Simulation summary

EAM (force field) gives Al4CuPt2 in I4/mmm, tetragonal a lowest optical phonon at the zone centre (negative if imaginary) of 60.15 cm⁻¹.